{"formula": "pristine TiN(100)", "case": "surface Ti atom (bonded to H and 5 N; 0.1 Å above the adsorbate-free surface's top heavy atom) beside the adsorbed product of the step BH3 → BH2* + H*, areal coverage of 0.86 per square nanometer", "xc": "PBEsol ΔSCF on r2SCAN+rVV10 geometries", "remark": "its lab check passed, but had no case like this; its calibration, in a metal, may not carry over; the product may have lower forms", "core-level Ti 2p3/2 binding energy (from the Fermi level, calibrated to one measured line) [eV]": 454.84}
{"formula": "bare rutile TiO2(110)", "case": "surface Ti atom (bonded to 5 O, and to N of the adsorbate; 1.2 Å below the adsorbate-free surface's top heavy atom; one of 2 alike) beside reacted Hf(NMe2)4 (split into C6H18HfN3 (on O and Ti) and C2H6N (on Ti)), coverage 0.87 per nm²", "xc": "HSE06 ΔSCF on r2SCAN+rVV10 geometries", "remark": "its lab check passed, but had no case like this; its calibration, in a metal, may not carry over; other products may be lower; less sure, as electrons probably drifted into a level that the hole pulls down; less sure for a transition metal in a compound", "core-level Ti 2p3/2 binding energy (from the vacuum level of the adsorbate-free surface, calibrated to one measured line) [eV]": 464.15}
{"formula": "bare, unpassivated (001) surface of the C54 polymorph of TiSi2", "case": "surface Ti atom (bonded to 8 Si, and to Cl of the adsorbate; 0.1 Å above the adsorbate-free surface's top heavy atom; one of 2 alike) beside reacted SiCl2 (split into Si (on Si and Ti) and 2 × Cl (on Ti)), areal coverage of 0.64 per square nanometer", "xc": "RPBE ΔSCF on r2SCAN+rVV10 geometries", "remark": "its lab check passed, but had no case like this; the thin slab distorts; the surface is metastable, as it has a lower form; its calibration, in a metal, may not carry over; other products may be lower", "core-level Ti 2p3/2 binding energy (from the Fermi level, calibrated to one measured line) [eV]": 454.20}